formula, space group, system, method, remark, γ_surf [J m-2]
(01-1) MoNaSeS surface, P-1, -, r²SCAN+rVV10, may be polar, 0.8
(01-12) CO2TeF6 surface, R-3, -, r²SCAN+rVV10, -, 0.1
rhombohedral KNbO3, R3m, (12-32) surface, r²SCAN+rVV10, -, 1.2
(10-12) V6Ba10O25 surface, P-6, -, r²SCAN+rVV10, -, 0.7
(010) In2C3N6 surface, C2/m, -, r²SCAN+rVV10, -, 0.7
(201) NiScEr surface, Pnma, NM calculation, DFT-r2SCAN, -, 1.3
(101) Ga16Zn4HgGe3As24 surface, P2, -, DFT-r2SCAN, -, 0.8
(10-10) W2PdN3 surface, P-6m2, -, DFT-r2SCAN, -, 2.4
(10-2) ScMg4Ca6LiS12 surface, C2, -, r²SCAN+rVV10, -, 0.6
(110) NiCdGe2O6 surface, C2/c, -, DFT-r2SCAN, -, 0.9
CoNiZnGa5, Pmn21, "(111) surface, no spin", r²SCAN+rVV10, -, 1.3
(10-1) Pt3Ni5 surface, P2/m, -, DFT-r2SCAN, -, 1.9
(10-12) Ni4CaB surface, P6/mmm, -, DFT-PBEsol, -, 2.0
(0001) Zr7Lu8N6 surface, R-3m, -, DFT-r2SCAN, -, 1.6
(010) Ta4LiB5 surface, Cmcm, -, DFT-r2SCAN, -, 2.6
(023) WTa6TiP8 surface, Cmm2, -, DFT-r2SCAN, -, 2.4